Simulation summary

Compound	Space group	Case	Method	Remark	Result
HfGe₂SSe₅	Cm	-	rev-vdW-DF2	-	density of electronic states g(E) within roughly 0.2 eV on either side of the Fermi level 0.361 states/eV per atom
MnGeF₄	R3̄m	-	rVV10	without LO-TO splitting	highest Γ-point phonon frequency 332 1/cm
Ta₁₂SnRh₃	Fm3̄	-	PET-OMat-S (machine-learned potential)	-	formation energy -0.26 eV per atom
Sc4GaC2Sb	P-6m2	-	DFT-r2SCAN	-	compression modulus 101 GPa
ScAuV₂O₇	C2	-	PET-OMat-S+D3(BJ) (machine-learned potential)	-	volume 14.0 Å^3/atom
Pd₅Ag₂As	I4/mmm	-	PET-MAD-S 1.6 (machine-learned potential)	doubtful: it relaxed to a cell whose proportions differ from the given one's by over 8%	G_VRH 38.07 GPa; E_Hill 104.6 GPa; C11 172.9 GPa; C12 102.5 GPa; C13 130.6 GPa; C33 169.8 GPa
BaZrS₄	C2/c	-	DFT-r2SCAN	-	volume 30.2 Å^3/atom
In3Al4AsBi6	R3m	+1.6% uniaxial strain along [0001]	DFT-r2SCAN	-	average transverse strain -0.340 %